Calculated properties

1. interstitial O near the interface of SiO2 on the polar faces of Al0.25Ga0.75N, 0.5 Å into the amorphous SiO2 from interface 2, the N face, (000-1), of Al0.25Ga0.75N against SiO2, bonded to 1 Ga + 1 Si at charge +2, bonded to 1 Ga + 1 Si at charge -2: HISS (remark: one site in one model; includes a wider rearrangement of the stack; the defect moves or rebonds away from this site; an unsure charge correction; its depth differs with its charge; the same calculation in HSE06 missed its lab check) effective U for charge state -1 -2.50 eV